Calculations on interstitial O in amorphous InGaZnO4 of low density (5.24 g/cm³) (at a site where it rests at charge 0 as a peroxide ion, with O bonded to In at 2.14 Å, In at 2.15 Å, and O bonded to Zn at 2.04 Å, In at 2.28 Å) with HSE06 (relaxed in HSE06) (remark: a learned potential made the glass; not checked against measurements, and a related check on crystals missed; the RPA puts such levels lower in energy; one site in one model; includes a lasting rearrangement of the glass) yield a (0/2-) CTL below the CBM of 1.24 eV.
With r2SCAN+rVV10, we obtain for the reaction O-WCl4* + AlHMe2 → O-WHCl3* + AlMe2Cl (ligand swap with a co-reactant; following O-H* + WCl5 → O-WCl4* + HCl; the grafted W is bonded to one O and one OH of the surface) on SiO₂(101) surface (α-cristobalite) bearing 4.9 OH/nm² as single silanols (1.63 nm² surface cell) a transition-state Bader charge of the reacting W atom of 2.31 e, a transition-state Bader charge of the reacting Cl atom of -0.56 e, a transition-state Bader charge of the reacting Al atom of 2.37 e and a transition-state Bader charge of the reacting H atom of -0.44 e.
Calculations on the reaction TaCl5(g) + 9 SiH2I2(g) → TaSi2(s) + 9/2 SiI4(g) + 5/2 SiCl2(g) + 9 H2(g) with ωB97M-V with measured sublimation enthalpies and rev-vdW-DF2's formation energy of the solid (remark: this method missed its lab check) yield a ΔH(298 K) of reaction of 1.41 eV.
Calculations on bis(tert-butylimido)bis(dimethylamido)molybdenum adsorbed on bare Pt(111) (1.07 nm² cell) with transition-state theory on r2SCAN+rVV10 (remark: its electronic state is in doubt) yield an Arrhenius desorption activation energy of the intact molecule at 250 °C of 3.77 eV, a log10 of the prefactor of molecular desorption in s⁻¹ at 250 °C of 24.3, a log10 of the rate coefficient for molecular desorption in s⁻¹ at 150 °C of -20.6, a log10 of the rate coefficient for molecular desorption in s⁻¹ at 250 °C of -12.0, a log10 of the rate coefficient for molecular desorption in s⁻¹ at 350 °C of -6.1 and a log10 of the rate coefficient for molecular desorption in s⁻¹ at 450 °C of -2.0.
With r2SCAN-D4//ωB97X-D3(BJ), we obtain for the gas-phase ion-pair formation e⁻ + ZnEt(nBu) → Zn(nBu)⁺ + C2H5⁻ + e⁻ (remark: not checked against measurements) an E_th (thermochemical, 0 K) of 9.84 eV.
With r2SCAN+rVV10 on rev-vdW-DF2 geometries, we obtain for an ordered monolayer of the carboxylic acid C3H6O2 (R-COOH → RCOO* + H*, R = ethyl, H* on a surface anion) on bare anatase TiO2(101) (3.45 molecules per nm², 2 per cell) (remark: not checked against measurements) an energy change per molecule on reaction of the gas with the uncoated surface (negative if energy is released) of -1.58 eV.
With PBEsol (partly with r2SCAN force constants) + T-matrix and Boltzmann transport, we obtain for interstitial H in zinc-blende AlAs [F-43m] (charge -1, no free-carrier scattering) (remark: the same calculation in r2SCAN missed its lab check on dopants that give free carriers; the defect's scattering is probably a little low) a threshold defect concentration (10% decrease in lattice thermal conductivity κ_lat, 300 K) of 5e+18 cm⁻³ and a threshold defect concentration (50% decrease in lattice thermal conductivity κ_lat, 300 K) of 7.7e+19 cm⁻³.
Calculations on the gas-phase reaction CH2CCHCCH → CHCCHCCH + H with a collision-limit estimate on ωB97M-V//PBE0-D3(BJ) with Lindemann falloff (remark: not checked against measurements) yield a common logarithm of an upper bound to k in s⁻¹ at 300 °C, N₂ bath gas at 100 Pa of -16.0.
Calculations on interstitial H in amorphous In-Ga oxide (In:Ga = 1:5) (charge -1, as a hydroxyl whose O is bonded to Ga at 2.02 Å, In at 2.11 Å, with the next O 1.77 Å from H) with DFT-r2SCAN (remark: a learned potential made the glass; this method's wavenumbers just missed their lab check) yield a ν_O-H (harmonic) of 3450 1/cm, an O–H bond length of 0.979 Å and a Bader net charge on hydrogen of 0.61 e.
Calculations on a surface Ti atom (bonded to 5 N, and to Cl of the adsorbate; 0.1 Å below the adsorbate-free surface's top heavy atom; one of 2 alike) beside intact adsorbed SiH2Cl2 on bare TiN(100) (coverage 0.86 per nm²) with r2SCAN ΔSCF on r2SCAN+rVV10 geometries (remark: its lab check passed, but had no case like this; its calibration, in a metal, may not carry over; at best metastable, as a reacted form is lower) yield a Ti 2p3/2 core-level binding energy (CLBE, Fermi-level reference, aligned to one measured peak) of 454.72 eV.
Calculations on an aluminum interstitial defect (Alᵢ) in 4H-silicon carbide (4H phase, defects with charge +3, ignoring phonon scattering by free carriers, mean over crystal directions) with PBEsol (partly with r2SCAN force constants) + T-matrix and Boltzmann transport (remark: the same calculation in r2SCAN missed its lab check on dopants that give free carriers; the defect's scattering is probably a little low) yield a κ_lat(300 K) at a defect concentration of 1×10¹⁷ cm⁻³ of 425 W/(m K), a κ_ph (T = 300 K, n_def = 1 × 10¹⁸ cm⁻³) of 419 W/(m K), a lattice thermal conductivity κ_l (300 K, 1e19 defects/cm³) of 379 W/(m K), a lattice thermal conductivity at 300 K for a defect concentration of 1 × 10²⁰ cm⁻³ of 253 W/(m K) and a κ_L at 300 K with 1 × 10²¹ defects/cm³ of 118 W/(m K).
With RPBE//rev-vdW-DF2, we obtain for Ta(NH₂)F/ε-TaN(101̄1) (N-terminated surface) (remark: the same calculation in rev-vdW-DF2 missed its lab check) a formation energy w.r.t. Ta(s) + HF(g) + NH₃(g) + H₂(g) of -2.60 eV.